{"compound": "SnSi2C3", "space_group": "Imm2", "method": "r2SCAN meta-GGA", "remark": "doubtful: it includes the strain energy of another functional's geometry", "ΔHf [eV/atom]": 0.05}
{"compound": "Ba3Mg2Hf3As10", "space_group": "Amm2", "method": "r2SCAN+rVV10", "remark": "doubtful: it includes the strain energy of another functional's geometry", "ΔHf [eV/atom]": -0.73}
{"compound": "Li2PdS2", "space_group": "Immm", "method": "r2SCAN meta-GGA", "ΔHf [eV/atom]": -1.02}
{"compound": "MgCd5S6", "space_group": "P3m1", "method": "PET-OMat-S (machine-learned potential)", "ΔHf [eV/atom]": -0.78}
{"compound": "MoTa2C3", "space_group": "I4/mmm, #139", "method": "optB88-vdW", "remark": "doubtful: it includes the strain energy of another functional's geometry", "ΔHf [eV/atom]": -0.44}
{"compound": "K2LiCr3F12", "space_group": "R-3m", "method": "PBE+U", "ΔHf [eV/atom]": -3.09}
{"compound": "NbTaZrN3", "space_group": "Imm2, #44", "method": "PET-OMat-S (machine-learned potential)", "ΔHf [eV/atom]": -1.24}
{"compound": "MoSnZr2Te8", "space_group": "P2/m, #10", "method": "DFT (PBEsol)", "remark": "not the ground state; doubtful: it includes the strain energy of another functional's geometry", "ΔHf [eV/atom]": -0.43}
{"compound": "NbNiB2", "space_group": "Pnma", "method": "DFT (PBE)", "ΔHf [eV/atom]": -0.62}
{"compound": "Fe2CO", "space_group": "R-3m, #166", "method": "AM05", "remark": "doubtful: it includes the strain energy of another functional's geometry", "ΔHf [eV/atom]": -0.24}
{"compound": "Hf2ScKO6", "space_group": "P4/mmm, #123", "method": "DFT-LDA", "remark": "doubtful: it includes the strain energy of another functional's geometry", "ΔHf [eV/atom]": -3.38}
{"compound": "BiAgPd2", "space_group": "Fm-3m, #225", "method": "DFT (PBE)", "ΔHf [eV/atom]": -0.19}
{"compound": "Zn2MgO3", "space_group": "Cm, #8", "method": "MACE-MPA-0 (machine-learned potential)", "ΔHf [eV/atom]": -1.97}
{"compound": "Zr2HfSiO8", "space_group": "Amm2, #38", "method": "DFT (PBE)", "ΔHf [eV/atom]": -3.01}
{"compound": "ferroelectric NaNO2", "method": "rSCAN", "remark": "doubtful: it includes the strain energy of another functional's geometry", "ΔHf [eV/atom]": -0.95, "measured": "formation enthalpy -85.9 kcal/mol, or -0.931 eV/atom (298 K)"}
{"compound": "Sn4VS9Se", "space_group": "P3m1, #156", "method": "PBE+D3(BJ)", "ΔHf [eV/atom]": -0.55}